tin(IV) oxide (P4₂/nmc) was studied in DFT (PBEsol) (remark: doubtful), where its hole conductivity effective mass (directional harmonic mean) equals 2.553 mₑ.
AlGaAsSb (R3m) was studied in DFT (r2SCAN), where its hole conductivity effective mass (directional harmonic mean) equals 0.149 mₑ.
Within DFT (PBE), AlGaY₂P₄ (Cm) is found to have a hole conductivity effective mass (directional harmonic mean) of 1.243 mₑ.
Within DFT-LDA, thortveitite (scandium pyrosilicate) (under biaxial strain of +3% in the (001) plane) is found to have a hole conductivity effective mass (directional harmonic mean) of 1.954 mₑ.
MoWSe₂Te₂ (P-6m2) was studied in DFT (PBE), where its hole conductivity effective mass (directional harmonic mean) equals 0.770 mₑ.
Within DFT (PBE), rock-salt sodium iodide (under biaxial strain of +1% in the (111) plane) is found to have a hole conductivity effective mass (directional harmonic mean) of 0.838 mₑ, an energy difference ΔE with respect to the unstrained lattice of 0.579 meV per atom and a mean in-plane normal stress in the tension-positive convention of 0.258 GPa.
Ti₃ZrO₈ (C222) (uniaxial strain ∥ [010]: +1.5%, transverse dimensions constant) was studied in GFN1-xTB (tight binding) (remark: doubtful), where its hole conductivity effective mass (directional harmonic mean) equals 3.807 mₑ.
Within DFT (r2SCAN), Zn₄MgO₅ (C2/m) (under biaxial strain of -1.5% in the (001) plane) (remark: doubtful) is found to have a hole conductivity effective mass (directional harmonic mean) of 0.878 mₑ.
Cd2BVO6 (R3) was studied in DFT (r2SCAN) (remark: doubtful), where its hole conductivity effective mass (directional harmonic mean) equals 2.595 mₑ.
zinc-blende AlP (F-43m) (-0.8% biaxial strain in the (001) plane) was studied in PBEsol+D3(BJ), where its hole conductivity effective mass (directional harmonic mean) equals 0.373 mₑ, its energy difference ΔE with respect to the unstrained lattice equals 1.067 meV per atom and its mean in-plane normal stress in the tension-positive convention equals -1.036 GPa.
Within DFT (r2SCAN), GaInSc₂Se₆ (R3) is found to have a hole conductivity effective mass (directional harmonic mean) of 1.271 mₑ.
Within DFT (PBEsol), Ba2YNbO6 (Fm-3m) (remark: doubtful) is found to have a hole conductivity effective mass (directional harmonic mean) of 1.394 mₑ.